Computed values

| Compound | Space group | Case | Functional | Ionization potential [eV] |
|---|---|---|---|---|
| (110) BrF2HgRb surface | P21/m, No. 11 | 11.7 Å film | DFT (r2SCAN) | 7.0 |
| (100) ordered InP0.2As0.4Sb0.4 surface | Imm2, No. 44 | 6.6 Å film | DFT-LDA | 5.0 |